[Boltzmann equation in the hybrid HSE06, with Al's mass set to 69.7] CuAu-ordered GaAlN2 (P-4m2), temperature: 300, grain: 20, mass of: Al, mass: 69.7: average lattice thermal conductivity at room temperature from the Boltzmann transport equation (HSE06, mass of one element changed) = 230.55 W/m·K, phonon thermal conductivity κph in the best heat-conducting direction at room temperature from HSE06 Boltzmann transport, with the mass of one atomic species altered = 235.20 W/m·K, lattice thermal conductivity along the least conductive direction at room temperature (BTE, HSE06, atomic mass of one element changed) = 221.25 W/m·K, lattice thermal conductivity anisotropy ratio κ_max/κ_min at room temperature (BTE, HSE06, one element's mass changed) = 1.06, average κL without isotope scattering at room temperature (HSE06 BTE, one element's mass modified) = 290.26 W/m·K, phonon ⟨Γ/ω⟩ at room temperature (HSE06, BTE, modified mass for one element) = 0.18 %